Calculated properties

[r2SCAN+rVV10] Al₃Pd₂PtZr₃ in P31m, Ni_Pd defect, 1/6 substitution: ΔE_sub = 0.39 eV
[DFT-LDA] CaF2-type CoSi₂, Mo_Co defect, 1/8 substitution (remark: doubtful: it includes the strain energy of another functional's geometry): ΔE_sub = 2.42 eV
[r2SCAN meta-GGA] AlFrGe in P4/nmm: electronic DOS in a window of about ±0.2 eV centered on the Fermi energy = 0.105 states/eV per atom
[PBEsol+D3(BJ)] Sr₂As(100) surface in I4/mmm, t_film = 4.8 Å (remark: doubtful: it includes the strain energy of another functional's geometry): surface energy σ = 0.56 J m-2